First-principles data

| formula | symmetry | system | method | remark | result |
|---|---|---|---|---|---|
| gas-phase dissociation In(O)Me⁺ → InO⁺ (as loosely held pieces) + CH3 | - | - | ωB97M-V//ωB97X-D3(BJ) | not checked against measurements | dissociation energy at 0 K 2.66 eV |
| amorphous SiO2 with 1.4 free OH per nm² | - | ligand transfer O* + Hhfac → O-H* + hfac*, which hands hfac to a top Si atom (originally bonded to 4 O), 1.45 nm² cell | ωB97M-V//r²SCAN+rVV10 | not checked against measurements; one patch of a glass that a learned potential made; other bonds change too; the site is in a strained three-membered ring; the surface is metastable, as it has a lower form | reaction energy (from the separated reactants to the product) -1.46 eV |
| Ir in place of one Ti atom 4.7 Å below the Si-terminated C54-TiSi2(111) surface | - | axes a < b < c | RPBE on rescaled rev-vdW-DF2 geometries | the same calculation in rev-vdW-DF2 missed its lab check on pure metals; the clean surface is partly reconstructed | substitution energy (Ir taken from solid Ir, Ti returned to solid Ti) 0.90 eV |
| β-Si3N4 | P63/m | Cr on Si's site, charge -2, spin 2, about Cs symmetry, nucleus: Si with 4 N at 1.64 to 1.76 Å, 2.93 Å from the atom with the most spin, mean of 2 alike | r²SCAN on HSE06 geometries | - | net spin on the atom (in its Voronoi cell) 0.033 electrons |